First-principles data

SrGeP2Se6 in P21 by r2SCAN+rVV10 -> largest longitudinal piezoelectric stress coefficient 0.29 C/m², largest longitudinal piezoelectric strain coefficient 5.4 pC/N, largest longitudinal piezoelectric voltage coefficient 53.1 mV m/N, largest piezoelectric shear coefficient 9.6 pC/N, hydrostatic piezoelectric coefficient 7.2 pC/N, largest coupling of a longitudinal thickness vibration 1.6 %
(H3O)LiSeO4 in Cc by r2SCAN -> largest longitudinal piezoelectric stress coefficient 0.25 C/m², largest transverse coefficient e31,f of a clamped film 0.28 C/m², largest harvesting figure e31,f²/ε 1.5 GPa